DFT results

Y2GeMoO8 [I-4]
functional: GGA-PBEsol
theoretical minimum direct band gap: 2.643 eV

SnHgS2 [P3m1]
functional: r²SCAN
theoretical minimum direct band gap: 0.946 eV

SrGeNb2O8 [C2/m], -3% (001) biaxial strain, out-of-plane dimension fixed
functional: r²SCAN
theoretical minimum direct band gap: 4.505 eV

patronite VS4 [C2/c]
functional: evGW@r²SCAN
theoretical minimum direct band gap: 1.881 eV
measured: band gap = 1.0 eV (approximate)

SnCd2GeP4 [I-4], (100) in-plane biaxial strain of +3.6%
functional: LDA
theoretical minimum direct band gap: 0.255 eV

HP-Bi2O3, (0001) in-plane biaxial strain of +0.8%
functional: HSE
theoretical minimum direct band gap: 2.745 eV
strain-induced change in total energy: 0.503 meV atom⁻¹
mean in-plane stress σ_∥ (positive = tensile): 0.675 GPa
measured: unstrained Bi2O3 (β, tetragonal, P-421c): band gap = 2.58 eV

wurtzite ZnSe, pressure: 4 GPa
functional: PBE0
theoretical minimum direct band gap: 3.238 eV
measured: ZnSe (wurtzite, P63mc) at ambient pressure: band gap = 2.8 eV

ScGaAl2N4 [P2/m]
functional: SCAN0
theoretical minimum direct band gap: 4.153 eV

IrNaTe2 [P6_3/mmc], (0001) in-plane biaxial strain of -0.75%
functional: GLLB-SC
theoretical minimum direct band gap: 1.293 eV

ZnSiN2 [R-3m]
functional: PBEsol+D3(BJ)
theoretical minimum direct band gap: 2.801 eV

PdSr2Se [R-3m]
functional: r²SCANh
theoretical minimum direct band gap: 1.247 eV

post-perovskite SnCaO3, uniaxial strain ∥ [100]: +2%
functional: GW (G0W0@PBEsol)
theoretical minimum direct band gap: 3.988 eV